Calculated properties

DFT-r2SCAN gives CsK2FeH6 in I4/mmm, no. 139 a volumetric mass density of 2.97 g/cm³, a formation energy with respect to competing phases of 33 meV/atom and a cohesive energy per atom of 2.28 eV atom⁻¹.

DFT-r2SCAN gives Pb5CuF12 in C2/m, no. 12 a volumetric mass density of 7.36 g/cm³, a formation energy with respect to competing phases of 8 meV/atom and a cohesive energy per atom of 4.02 eV atom⁻¹.